Formula; Case; Method; Remark; Result
clean TiN(100) slab; "Si atom (in C3H10NSi; bonded to N and 3 C) of the adsorbed product of the step SiMe3(NHSiMe3) → SiMe3* + NHSiMe3*, coverage = 0.86/nm2"; PBEsol ΔSCF on r2SCAN+rVV10 geometries; "its lab check passed, but had no case like this; the program warned about the relaxation's electronic state; the product may have lower forms; the hole is probably overscreened in this small cell"; Si 2p3/2 core-level binding energy relative to EF (calibrated against one experimental peak) 101.15 eV
hydroxylated rutile SnO2(110) with 4.7 terminal OH and 4.7 bridging OH per nm²; reaction O-H* + SnBr4 → O-SnBr3* + HBr (first ligand exchange), surface cell area 1.29 nm²; ωB97M-V//r2SCAN+rVV10; "r2SCAN+rVV10 missed its lab check on barriers; a lower path may exist; sensitive to the slab's thickness"; "activation barrier relative to the adsorbed state 1.14 eV; ΔETS with reactants at infinite separation as reference 0.48 eV; reverse barrier height with respect to the products in their adsorbed state 0.66 eV; energetic span δE, max(Ej − Ei) with state j after state i, desorption included 1.14 eV"